Calculated properties

fragmentation of gaseous InF(OH)₂⁺ to In(OH)₂⁺ and a neutral F atom / ωB97M-V//ωB97X-D3(BJ) (remark: not checked against measurements) / energy of dissociation at 0 K: 1.60 eV
gas-phase dissociation TaCl2(NMe2)⁺ → TaCl(NMe2)⁺ + Cl / ωB97M-V//ωB97X-D3(BJ) (remark: not checked against measurements; a ground state's spin is unsure) / energy of dissociation at 0 K: 5.00 eV
dissociation of LaCl₂Br⁻ into LaCl₂ and Br⁻ in the gas phase / ωB97M-V//ωB97X-D3(BJ) (remark: not checked against measurements) / energy of dissociation at 0 K: 2.86 eV
gas-phase dissociation RhCp(cod)⁺ → Rh(cod) + Cp⁺, cod: 1,5-cyclooctadiene / ωB97M-V//ωB97X-D3(BJ) (remark: not checked against measurements) / energy of dissociation at 0 K: 5.74 eV
the gas-phase dissociation SiH2F(NsBu2)⁺ → SiH2(NsBu2)⁺ + F / ωB97M-V//ωB97X-D3(BJ) (remark: not checked against measurements) / energy of dissociation at 0 K: 4.58 eV
gas-phase dissociation InMe(OEt)⁻ → InMe⁻ + OEt / ωB97M-V//ωB97X-D3(BJ) (remark: not checked against measurements; a structure keeps a stray imaginary mode) / energy of dissociation at 0 K: 3.44 eV
gas-phase dissociation As(NMe2)⁺ → As⁺ + NMe2 / ωB97M-V//ωB97X-D3(BJ) (remark: not checked against measurements; an atom's spin-orbit lowering may be too small) / energy of dissociation at 0 K: 4.99 eV
H atom loss from gas-phase AlH₃(C₂H₄)⁻ to give AlH₂(C₂H₄)⁻ / ωB97M-V//ωB97X-D3(BJ) (remark: not checked against measurements) / energy of dissociation at 0 K: 2.11 eV
the gas-phase dissociation SbFCl2⁻ → SbCl2⁻ + F / ωB97M-V//ωB97X-D3(BJ) (remark: not checked against measurements; a ground state's spin is unsure) / energy of dissociation at 0 K: 4.45 eV
gas-phase dissociation GeMeCl⁻ → GeCl + CH3⁻ / ωB97M-V//ωB97X-D3(BJ) (remark: not checked against measurements) / energy of dissociation at 0 K: 3.63 eV
the gas-phase dissociation RhCp(CO)(NCMe)⁻ (rearranged) → Rh(CO)(NCMe)⁻ + Cp, NCMe: acetonitrile / ωB97M-V//ωB97X-D3(BJ) (remark: not checked against measurements) / energy of dissociation at 0 K: 3.07 eV
gas-phase reaction RuH₂(PF₃)₃⁻ → RuH₂(PF₃)₂⁻ + PF₃ / ωB97M-V//ωB97X-D3(BJ) (remark: not checked against measurements) / energy of dissociation at 0 K: 1.96 eV
F atom loss from gas-phase OsOF₄⁻ to give OsOF₃⁻ / ωB97M-V//ωB97X-D3(BJ) (remark: not checked against measurements) / energy of dissociation at 0 K: 3.61 eV
fragmentation of gaseous YCl₃(OH₂)⁺ to YCl₂(OH₂)⁺ and a neutral Cl atom / ωB97M-V//ωB97X-D3(BJ) (remark: not checked against measurements) / energy of dissociation at 0 K: 1.24 eV
the gas-phase dissociation SiMe(OMe)2⁺ → Si(OMe)2 + CH3⁺ / ωB97M-V//ωB97X-D3(BJ) (remark: not checked against measurements) / energy of dissociation at 0 K: 5.49 eV
the gas-phase dissociation GeH(OH)2⁺ → GeH(OH) + OH⁺ / ωB97M-V//ωB97X-D3(BJ) (remark: not checked against measurements) / energy of dissociation at 0 K: 8.21 eV
gas-phase dissociation C5F12⁻ (much stretched) → n-C4F9⁻ + CF3, parent molecule: perfluoropentane / ωB97M-V//ωB97X-D3(BJ) (remark: not checked against measurements) / energy of dissociation at 0 K: 1.95 eV
GeCl⁻(g) → Ge⁻(g) + Cl(g) / ωB97M-V//ωB97X-D3(BJ) (remark: not checked against measurements) / energy of dissociation at 0 K: 4.13 eV
the gas-phase dissociation HfCp2(OH)2⁻ → HfCp2(OH)⁻ + OH / ωB97M-V//ωB97X-D3(BJ) (remark: not checked against measurements; more diffuse functions might bind the anion more; the ion is at best metastable) / energy of dissociation at 0 K: 4.39 eV
fragmentation of gaseous SO(OH)₂⁺ to SO₂(OH)⁺ and a neutral H atom, parent molecule: sulfurous acid / ωB97M-V//ωB97X-D3(BJ) (remark: not checked against measurements) / energy of dissociation at 0 K: 3.02 eV
gas-phase dissociation CoMe(CO)⁺ → CoMe + CO⁺ / ωB97M-V//ωB97X-D3(BJ) (remark: not checked against measurements; the double hybrid and the other functionals disagree) / energy of dissociation at 0 K: 7.68 eV
gas-phase dissociation ScMe2⁺ → ScMe⁺ + CH3 / ωB97M-V//ωB97X-D3(BJ) (remark: not checked against measurements) / energy of dissociation at 0 K: 2.65 eV
gas-phase dissociation TiCl3(NHtBu)⁻ → TiCl3 + NHtBu⁻ / ωB97M-V//ωB97X-D3(BJ) (remark: not checked against measurements) / energy of dissociation at 0 K: 4.82 eV
the gas-phase dissociation SiH(OMe)⁻ → Si(OMe)⁻ + H / ωB97M-V//ωB97X-D3(BJ) (remark: not checked against measurements) / energy of dissociation at 0 K: 3.13 eV